DFT results

crystal, symmetry, method, remark, energy of mixing from CsSbO3 and CsNbO3 in the Pm-3m structure [meV/atom]
Cs₂NbSbO₆, "Fm3̄m, #225", rSCAN, doubtful: it includes the strain energy of another functional's geometry, -37.14